Calculated properties

Co2 Ga1 Ge1 Sb1 (P3m1)
functional: r²SCAN
crystal density: 8.50 g/cm3
E_coh: 3.67 eV/atom
N(E_F): 0.531 per eV per atom

Al8 P6 Te3 (P3m1)
functional: r²SCAN
crystal density: 3.32 g/cm3
formation energy with respect to competing phases: 108 meV/atom
E_coh: 3.88 eV/atom

Ni1 Sb3 Zr5 (P6_3/mcm)
functional: r²SCAN
crystal density: 7.86 g/cm3
formation energy with respect to competing phases: -38 meV/atom
E_coh: 5.32 eV/atom
N(E_F): 0.68 per eV per atom

Ti4Au5C3 (P-3m1)
functional: r²SCAN
crystal density: 11.99 g/cm3
formation energy with respect to competing phases: 0 meV/atom
E_coh: 5.51 eV/atom
N(E_F): 0.28 per eV per atom

Al1 Ga1 In2 P4 (Pc)
functional: r²SCAN+rVV10
crystal density: 4.12 g/cm3
formation energy with respect to competing phases: 10 meV/atom
E_coh: 3.76 eV/atom

Cd8 Cu15 Ga1 Pb1 Si7 Te32 (P1)
functional: HSEsol
crystal density: 5.91 g/cm3
formation energy with respect to competing phases: 44 meV/atom

Co2 Fe1 Pd3 (P4/mmm)
functional: r²SCAN
crystal density: 10.35 g/cm3
formation energy with respect to competing phases: 46 meV/atom
E_coh: 4.47 eV/atom
N(E_F): 0.88 per eV per atom

Al2 Dy2 O7 Sr1 (I4/mmm)
functional: r²SCAN
crystal density: 7.25 g/cm3
formation energy with respect to competing phases: -4 meV/atom

B2 Co2 Sc1 (I4/mmm)
functional: r²SCAN
crystal density: 6.07 g/cm3
formation energy with respect to competing phases: -12 meV/atom
E_coh: 5.73 eV/atom
N(E_F): 0.36 per eV per atom

La2SnTe2 (P4/nmm)
functional: r²SCAN
crystal density: 6.37 g/cm3
E_coh: 4.65 eV/atom
N(E_F): 0.379 per eV per atom

As1 Ga2 Ge1 P3 Zn1 (Cm)
functional: r²SCAN
crystal density: 4.47 g/cm3
formation energy with respect to competing phases: 6 meV/atom
E_coh: 3.39 eV/atom

CaMg3Ni2H8 (P-1)
functional: r²SCAN
crystal density: 2.73 g/cm3
E_coh: 2.88 eV/atom

Ca3In2Te4 (P-3m1)
functional: r²SCAN
crystal density: 4.87 g/cm3
formation energy with respect to competing phases: 33 meV/atom
E_coh: 3.59 eV/atom

As1 Hf3 S3 (P6_3/m)
functional: r²SCAN
crystal density: 7.28 g/cm3
formation energy with respect to competing phases: 80 meV/atom
E_coh: 5.91 eV/atom
N(E_F): 0.58 per eV per atom

Al1 Ge8 Hf7 Pt8 (F-43m)
functional: r²SCAN
crystal density: 12.39 g/cm3
formation energy with respect to competing phases: 40 meV/atom
E_coh: 6.18 eV/atom
N(E_F): 0.25 per eV per atom

S6 Sn2 Zr1 (P-31m)
functional: r²SCAN+rVV10
crystal density: 4.11 g/cm3
formation energy with respect to competing phases: 75 meV/atom
E_coh: 4.36 eV/atom